First-principles data

BaFeSi₄O₁₀ [#129] / r2SCAN+U / effective mass of electrons in the (001) plane 0.51 m0 / electron effective mass along c 0.59 m0
Ti₃Ir₂Ge₃ [#189] / DFT (r2SCAN) (remark: metallic, and in good metals electrons carry most of the heat) / K/G 1.89 / longitudinal sound velocity 5.35 km s⁻¹ / shear-wave speed cs 2.98 km s⁻¹ / average elastic wave velocity vm 3.32 km s⁻¹ / characteristic Debye temperature Θ 393 K / minimum lattice thermal conductivity κ_min 1.0 W m⁻¹ K⁻¹
Na₃LaPu₂Te₆ [#12] / r2SCAN+rVV10 / ΔHf -1.46 eV per atom
Li₂Pb₃ZrSe₆ [#12] / r2SCAN+rVV10 / mean Bader atomic volume of lithium 4.2 Å3 / mean Bader atomic volume of lead 24.8 Å3 / mean Bader atomic volume of zirconium 13.9 Å3 / mean Bader atomic volume of selenium 33.7 Å3